Simulation summary

1. interstitial H in amorphous InGaZnO4 (cooled at 3 K/ps), charge +1, as a hydroxyl whose O is bonded to Ga at 1.95 Å, In at 2.14 Å, with the next O 1.85 Å from H: r²SCAN (remark: a learned potential made the glass; this method's wavenumbers just missed their lab check) harmonic O–H stretch wavenumber 3403 cm⁻¹, O-H bond length 0.982 angstrom, net charge on H by Bader partitioning 0.61 e